aqueous cleavage of the Si-O bond of Si(CH3)(OH)2-OSiH3 (a cluster model of a low-k organosilicate) by H2O2 (keeping its O-O bond), 3 added explicit waters, c(etchant) = 1 mol/L, along the associative path | r2SCAN-D4/SMD//B3LYP-D4 (remark: this method missed its lab check; the change with temperature is unreliable) | per-bond log10 TST rate (rate in s⁻¹) for 1 M etchant at T = 80 °C -1.4
reaction in water in which the ClO⁻ anion oxidizes the Ge–H bond of GeH3-H, 3 additional explicit water molecules, 1 M etchant, single-step oxidation | DLPNO-CCSD(T)/CBS//B3LYP-D4 plus ωB97M-V/SMD solvation (remark: this method missed its lab check; the change with temperature is unreliable; B3LYP-D4 and ωB97M-V disagree, so the saddle may be misplaced; only the oxidant's O transfer was searched, and its Cl transfer may be much faster; ωB97M-V's barriers for Ge and SiGe are far above those from measured etch rates) | per-bond log10 TST rate (rate in s⁻¹) for 1 M etchant at T = 80 °C -6.8
Si(SiH3)F2-SiH3 + OH⁻ + N(CH3)4⁺ (aqueous Si–Si cleavage, Si cluster model), reactants plus 3 explicit H2O, preformed etchant complex conc. 1 M, associative mechanism | ωB97M-V/C-PCM//B3LYP-D4 (remark: this method missed its lab check; the change with temperature is unreliable) | log10 k (Eyring, per bond, k in s⁻¹, 80 °C, 1 M preassociated etchant) 7.6
Si-H scission by HF (aq., SiH(SiH3)F-H cluster for Si), 3 added explicit waters, c(etchant) = 1 mol/L, along the associative path | LC-ωPBE-D3(BJ)/SMD//B3LYP-D4 (remark: this method missed its lab check; the change with temperature is unreliable) | per-bond log10 TST rate (rate in s⁻¹) for 1 M etchant at T = 80 °C 2.5
oxidation of the Ga–As bond in Ga(OH)2(H2O)-AsH2 (a cluster model of GaAs) by aqueous H2O2 in the presence of H3O⁺, stepwise oxidation mechanism, with 3 additional explicit waters, etchant as a preformed complex at 1 M | ωB97M-V/C-PCM//B3LYP-D4 (remark: this method missed its lab check; the change with temperature is unreliable; probably too high, as this functional overestimates saddles with a long O-O bond; the metal has fewer neighbors than in many solids, so may react far more easily than its film; the metal may hold too few waters; ωB97M-V's barriers on metals are below measured ones) | log10 k (Eyring, per bond, k in s⁻¹, 80 °C, 1 M preassociated etchant) -3.8
aqueous oxidation of the Si-Si bond of SiH(OSiH3)(SiH3)-SiH3 (a cluster model of silicon's native oxide) by ClO⁻, 3 additional explicit water molecules, 1 M etchant, single-step oxidation | LC-ωPBE-D3(BJ)/SMD//B3LYP-D4 (remark: this method missed its lab check; the change with temperature is unreliable; only the oxidant's O transfer was searched, and its Cl transfer may be much faster) | per-bond log10 TST rate (rate in s⁻¹) for 1 M etchant at T = 80 °C 3.5
the aqueous cleavage of the Si-O bond of Si(CH3)2(OH)-OSi(OH)3 (a cluster model of a low-k organosilicate) by F⁻ with NH4⁺, 3 further explicit waters, etchant at 1 mol/L, its parts already together, associative path | LC-ωPBE-D3(BJ)/SMD//B3LYP-D4 (remark: this method missed its lab check; the change with temperature is unreliable) | log10 k (Eyring, per bond, k in s⁻¹, 80 °C, 1 M preassociated etchant) -0.3
the aqueous cleavage of the Ta-O bond of TaO(OH)2-OTaO(OH)2 (a cluster model of Ta2O5) by water, 1 further explicit water, in pure water, hydrolysis | r2SCAN-D4/SMD//B3LYP-D4 (remark: this method missed its lab check; the change with temperature is unreliable; rough, as its top isn't a saddle; the metal has fewer neighbors than in many solids, so may react far more easily than its film; the metal may hold too few waters; ωB97M-V's barriers on metals are below measured ones; forms with a further bridge, which can be much lower, were left out) | log10 of the Eyring rate constant per bond (s⁻¹) in pure water at 80 °C 4.6 | log10 of the Eyring rate constant per bond (s⁻¹) in pure water at 160 °C 6.0
oxidative attack of H2O2 on the Si–Ge bond of the SiF3–Ge(GeH3)3 cluster model of SiGe in water, microsolvated by 3 additional H2O, c(etchant) = 1 mol/L, oxidation in multiple steps | PBE0-D3(BJ)/SMD//B3LYP-D4 (remark: this method missed its lab check; the change with temperature is unreliable; ωB97M-V's barriers for Ge and SiGe are far above those from measured etch rates) | per-bond log10 TST rate (rate in s⁻¹) for 1 M etchant at T = 80 °C 4.0
Si–Si bond oxidation by H2O2 in the presence of NH3 in water (SiH(OH)2-SiH3 cluster model of Si), stepwise oxidation mechanism, with 3 additional explicit waters, etchant as a preformed complex at 1 M | ωB97M-V/C-PCM//B3LYP-D4 (remark: this method missed its lab check; the change with temperature is unreliable) | log10 k (Eyring, per bond, k in s⁻¹, 80 °C, 1 M preassociated etchant) 4.3
aqueous cleavage of the Si-H bond of SiH(NH2)2-H (a cluster model of hydrogen-rich nitride or polysilazane) by HF, 3 added explicit waters, c(etchant) = 1 mol/L, along the associative path | ωB97M-V/C-PCM//B3LYP-D4 (remark: this method missed its lab check; the change with temperature is unreliable; probably overstates the barrier, as another protonated group would leave first) | per-bond log10 TST rate (rate in s⁻¹) for 1 M etchant at T = 80 °C -0.2
SiH3-SiH3 + F⁻ in water, Si-Si bond cleavage (cluster model of silicon), 6 added explicit waters, c(etchant) = 1 mol/L, along the associative path | DLPNO-CCSD(T)/CBS//B3LYP-D4 plus ωB97M-V/SMD solvation (remark: this method missed its lab check; the change with temperature is unreliable; rough, as its top isn't a saddle) | per-bond log10 TST rate (rate in s⁻¹) for 1 M etchant at T = 80 °C -1.0
AlCl2(H2O)–PH2 + H3O⁺(aq) (Al–P acid hydrolysis, AlP cluster model), extra explicit H2O: 3, etchant: 1 mol/L, reaction type: hydrolysis | PBE0-D3(BJ)/SMD//B3LYP-D4 (remark: this method missed its lab check; the change with temperature is unreliable; the metal has fewer neighbors than in many solids, so may react far more easily than its film; the metal may hold too few waters; ωB97M-V's barriers on metals are below measured ones) | per-bond log10 TST rate (rate in s⁻¹) for 1 M etchant at T = 80 °C 7.1 | per-bond log10 TST rate (rate in s⁻¹) for 1 M etchant at T = 160 °C 6.2
Al-As bond breaking by HBr(aq) in AlAs modeled as an AlCl2(H2O)-AsH2 cluster, reactants plus 3 explicit H2O, preformed etchant complex conc. 1 M, direct non-adduct route | r2SCAN-D4/SMD//B3LYP-D4 (remark: this method missed its lab check; the change with temperature is unreliable; another path, with a much lower barrier, may be taken instead; the metal has fewer neighbors than in many solids, so may react far more easily than its film; the metal may hold too few waters; ωB97M-V's barriers on metals are below measured ones) | log10 k (Eyring, per bond, k in s⁻¹, 80 °C, 1 M preassociated etchant) 7.2
oxidation of the Si–Ge bond in the SiGe cluster model Si(GeH3)(OH)2-GeH3 by HO2⁻ in water, 1 additional explicit water molecule(s), etchant 1 mol/L, stepwise oxidation | LC-ωPBE-D3(BJ)/SMD//B3LYP-D4 (remark: this method missed its lab check; the change with temperature is unreliable; with so few waters the barrier may be far off; ωB97M-V's barriers for Ge and SiGe are far above those from measured etch rates) | per-bond log10 TST rate (rate in s⁻¹) for 1 M etchant at T = 80 °C 7.4
the aqueous cleavage of the Si-Si bond of SiHF-Si on an edge of a ten-atom cage cut from silicon and capped with H, as on a (100) face (a cluster model of silicon) by water (helped by NH3), 3 further explicit waters, etchant at 1 mol/L, associative path | LC-ωPBE-D3(BJ)/SMD//B3LYP-D4 (remark: this method missed its lab check; the change with temperature is unreliable) | per-bond log10 TST rate (rate in s⁻¹) for 1 M etchant at T = 80 °C 4.3
cleavage of the Si–N bond of the silicon nitride cluster model SiF3-N(SiH3)2 by H3PO4 in aqueous solution, 1 explicit waters beyond the reactants, c(etchant) = 1 mol/L, associative | ωB97M-V/C-PCM//B3LYP-D4 (remark: this method missed its lab check; the change with temperature is unreliable; ωB97M-V's Si-N barriers are far below those from measured etch rates) | per-bond log10 TST rate (rate in s⁻¹) for 1 M etchant at T = 80 °C 4.2 | per-bond log10 TST rate (rate in s⁻¹) for 1 M etchant at T = 160 °C 3.8
the aqueous oxidation of the Si-H bond of Si(OSiH3)(SiH3)2-H (a cluster model of silicon's native oxide) by H2O2 with HCl, 3 further explicit waters, etchant at 1 mol/L, its parts already together, multistep oxidation | LC-ωPBE-D3(BJ)/SMD//B3LYP-D4 (remark: this method missed its lab check; the change with temperature is unreliable) | log10 k (Eyring, per bond, k in s⁻¹, 80 °C, 1 M preassociated etchant) -7.6
aqueous reaction of OH⁻ and N(CH3)4⁺ with Si(NH2)(OH)2-NHSiH3 (a model cluster for Si3N4) that breaks the Si–N bond, reactants plus 3 explicit H2O, preformed etchant complex conc. 1 M, associative mechanism | r2SCAN-D4/SMD//B3LYP-D4 (remark: this method missed its lab check; the change with temperature is unreliable; probably overstates the barrier, as another protonated group would leave first; ωB97M-V's Si-N barriers are far below those from measured etch rates) | log10 k (Eyring, per bond, k in s⁻¹, 80 °C, 1 M preassociated etchant) 4.8
aqueous cleavage of the In-O bond of In(OH)2(H2O)-OZn(OH)(H2O)2 (a cluster model of an oxide of In, Ga, Zn or Sn, such as IGZO or ITO) by oxalic acid, plus 3 explicit H2O, etchant conc. 1 M, route beginning with attachment of the incoming group to the metal | r2SCAN-D4/SMD//B3LYP-D4 (remark: this method missed its lab check; the metal has fewer neighbors than in many solids, so may react far more easily than its film; the metal may hold too few waters; ωB97M-V's barriers on metals are below measured ones; forms with a further bridge, which can be much lower, were left out) | per-bond log10 TST rate (rate in s⁻¹) for 1 M etchant at T = 25 °C 5.1
the aqueous cleavage of the Si-O bond of Si(OH)3-OSn(OH)3 (a cluster model of a silicate of Sn) by H3PO4, 3 further explicit waters, etchant at 1 mol/L, associative path | PBE0-D3(BJ)/SMD//B3LYP-D4 (remark: this method missed its lab check; the metal has fewer neighbors than in many solids, so may react far more easily than its film; the metal may hold too few waters; forms with a further bridge, which can be much lower, were left out) | per-bond log10 TST rate (rate in s⁻¹) for 1 M etchant at T = 25 °C 2.6
wet-etch step in which aqueous HF2⁻ breaks the Si-O bond of the SiO2 cluster model Si(OH)2F-OSiH3, 4 added explicit waters, c(etchant) = 1 mol/L, along the associative path | ωB97M-V/C-PCM//B3LYP-D4 (remark: this method missed its lab check; the change with temperature is unreliable) | per-bond log10 TST rate (rate in s⁻¹) for 1 M etchant at T = 80 °C 6.6
hydrolytic cleavage of the Si-O bond in aqueous Si(CH3)(OH)2-OSiH3 (a cluster representing a low-k OSG dielectric), model with 6 extra explicit waters, reacting associatively in pure water | r2SCAN-D4/SMD//B3LYP-D4 (remark: this method missed its lab check; the change with temperature is unreliable) | log10 of the Eyring rate constant per bond (s⁻¹) in pure water at 80 °C -1.6 | log10 of the Eyring rate constant per bond (s⁻¹) in pure water at 160 °C -0.9
the aqueous cleavage of the Si-Si bond of SiF3-Si(SiH3)2GeH3 (a cluster model of SiGe) by F⁻, 3 further explicit waters, etchant at 1 mol/L, associative path | ωB97M-V/C-PCM//B3LYP-D4 (remark: this method missed its lab check; the change with temperature is unreliable; the vibrations don't confirm a saddle) | per-bond log10 TST rate (rate in s⁻¹) for 1 M etchant at T = 80 °C 6.3